DFT results

Compound, Space group, System, Theory, Calculated band gap [eV]
MoTe2, -, "sheet, +3% biaxial strain in its plane", LDA (VWN), 0.86
TaPb2ScO6, Amm2, -, WC, 2.60
GeTi2O6, C2, -, r2SCAN0, 6.52
Al2B3N3P2, Cm, at 20 GPa, HSE03, 1.07